Crystal	Symmetry	Theory	Volume per atom [Å3/atom]
CrMnRuIn	F-43m	r2SCAN meta-GGA	15.6